Computed values

[LDA (VWN)] RuRh3 (Pm-3m): average DOS within approximately ±0.4 eV of the Fermi level = 1.222 states/eV per atom